DFT results

Im-3m Cr(100) on Pbam PbZrO3(001) by r2SCAN+rVV10 with HSE06 band edges (remark: this method failed a lab check: a barrier's change between two metals on one substrate) → electron injection barrier -0.0918 eV, hole injection barrier 3.63 eV
Cs$_2$P$_3$(111) covered by Cu$_3$Al(100), lattice match 2 by r2SCAN+rVV10 with HSE06 band edges (remark: this method failed a lab check: a barrier's change between two metals on one substrate) → electron injection barrier 0.805 eV, hole injection barrier 0.584 eV
trigonal GeO$_2$(10$\bar{1}$1) covered by ScB$_2$(10$\bar{1}$1) by r2SCAN+rVV10 with HSE06 band edges (remark: this method failed a lab check: a barrier's change between two metals on one substrate) → electron injection barrier 0.256 eV, hole injection barrier 5.18 eV
ZnRh$_2$O$_4$(110) covered by PtCoO$_2$(01$\bar{1}$2) by r2SCAN+rVV10 with HSE06 band edges (remark: this method failed a lab check: a barrier's change between two metals on one substrate) → electron injection barrier 1.68 eV, hole injection barrier 1.26 eV
La$_3$TaO$_7$(001) covered by NbB(001), lattice match 2 by r2SCAN+rVV10 with HSE06 band edges (remark: this method failed a lab check: a barrier's change between two metals on one substrate) → electron injection barrier 1.39 eV, hole injection barrier 3.54 eV
Fm-3m Ag(110) on P61 In2Se3(10-10) by r2SCAN+rVV10 with HSE06 band edges (remark: this method failed a lab check: a barrier's change between two metals on one substrate) → electron injection barrier 0.677 eV, hole injection barrier 1.19 eV
Sb/Si(001) Schottky junction by r2SCAN with HSE06 band edges → electron injection barrier 0.231 eV, hole injection barrier 0.888 eV [expt.: Sb on Si: Schottky barrier for electrons 0.3 eV (100 to 200 K, n-type, polycrystalline contact, (111) and (100) faces, C-V), Schottky barrier for holes 0.6 eV ((111) face, p-type Si, core-level photoemission)]
Cu$_3$AsS$_4$(010) covered by Pt(111) by r2SCAN+rVV10 with HSE06 band edges (remark: this method failed a lab check: a barrier's change between two metals on one substrate) → electron injection barrier 0.360 eV, hole injection barrier 0.609 eV